AgLiSc2Se4 (I-4) by BEEF-vdW => mean electron mass 1.34 electron masses
CCsNSe (Pnma) by BLYP => mean electron mass 0.56 electron masses